Computed values

| Crystal | Symmetry | System | Theory | Remark | Result |
|---|---|---|---|---|---|
| Hf6ZrTi2 | P6/mmm | (10-10) surface, 16.8 Å film | r²SCAN | - | electronic DOS in a window of about ±0.2 eV centered on the Fermi energy 1.061 states/eV per atom |
| AgIn | P21/m | (100) surface, 6.5 Å film | HISS | doubtful | electronic DOS in a window of about ±0.2 eV centered on the Fermi energy 0.436 states/eV per atom |
| InNiBi(110) | F-43m, no. 216 | 11.2 Å film | optPBE-vdW | - | electronic DOS in a window of about ±0.2 eV centered on the Fermi energy 0.516 states/eV per atom |
| YCuP | - | (11-20) film, about 8 Å thick (on the ordered crystal's own axes), with Ag for the outermost Cu | r²SCAN | - | electronic DOS in a window of about ±0.2 eV centered on the Fermi energy 0.353 states/eV per atom |
| Ta8Zn(100) | I4/mmm, no. 139 | 9.6 Å film | HSE | - | electronic DOS in a window of about ±0.2 eV centered on the Fermi energy 0.487 states/eV per atom |
| ScPd2Ga(11-20) | P63/mmc, no. 194 | 10.6 Å film | BEEF-vdW | - | electronic DOS in a window of about ±0.2 eV centered on the Fermi energy 0.598 states/eV per atom |
| CoPdNi2(11-20) | P-6m2, no. 187 | 5.1 Å film | GGA-PBEsol | - | electronic DOS in a window of about ±0.2 eV centered on the Fermi energy 1.355 states/eV per atom; spin polarization ratio near the Fermi energy -78.64 %; maximum local spin moment 1.966 μB |
| VNi | P4/nmm | (001) surface, 10.8 Å film | r²SCAN | - | electronic DOS in a window of about ±0.2 eV centered on the Fermi energy 0.914 states/eV per atom; spin polarization ratio near the Fermi energy 30.36 %; maximum local spin moment 1.701 μB |
| PtCoGe | - | thin film exposing the (010) face, about 9 Å thick (on the ordered crystal's own axes), with Ru for the outermost Co | r²SCAN | - | electronic DOS in a window of about ±0.2 eV centered on the Fermi energy 0.684 states/eV per atom; spin polarization ratio near the Fermi energy -33.47 %; maximum local spin moment 1.712 μB |
| Co5NiGa6 | - | (010) film, about 12 Å thick ({110} on the underlying cubic axes) | r²SCAN | doubtful | electronic DOS in a window of about ±0.2 eV centered on the Fermi energy 0.397 states/eV per atom; spin polarization ratio near the Fermi energy -5.17 %; maximum local spin moment 1.315 μB |
| Ti4TaFe5(110) | P4/mmm, no. 123 | 4.2 Å film | r²SCAN | doubtful | electronic DOS in a window of about ±0.2 eV centered on the Fermi energy 0.968 states/eV per atom; spin polarization ratio near the Fermi energy -33.97 %; maximum local spin moment 2.467 μB |
| MgZrAg | P4/nmm | (101) surface, 12.6 Å film | GGA-PBEsol | - | electronic DOS in a window of about ±0.2 eV centered on the Fermi energy 0.622 states/eV per atom |
| Fe5Al4Si | P4/mmm | (110) surface, 6.0 Å film | GGA-PBEsol | - | electronic DOS in a window of about ±0.2 eV centered on the Fermi energy 1.127 states/eV per atom; spin polarization ratio near the Fermi energy -58.27 %; maximum local spin moment 1.911 μB |
| CoCu2Al | C2/m, no. 12 | - | r²SCAN | - | electronic DOS in a window of about ±0.2 eV centered on the Fermi energy 0.415 states/eV per atom; avg. Fermi velocity vF 4.871 10⁵ m/s; spin polarization ratio near the Fermi energy -15.00 %; maximum local spin moment 1.160 μB |
| TiTa2NbC4 | P4/mmm | (110) surface, 8.8 Å film | HSE | - | electronic DOS in a window of about ±0.2 eV centered on the Fermi energy 0.225 states/eV per atom |
| Sc6As2S | C2/m | (110) surface, 10.6 Å film | optPBE-vdW | - | electronic DOS in a window of about ±0.2 eV centered on the Fermi energy 1.358 states/eV per atom |